At the HSE12s+SOC level, a (101)-oriented film of Mg3RhAg2 (about 9 Å thick (on the ordered crystal's own axes)) shows a work function of 3.8 eV.
At the HSE06 level, the CuGeSiP3 (010) surface (Cm) (5.6 Å film) shows a density of states within about 0.2 eV of the Fermi level of 0.262 states/eV per atom.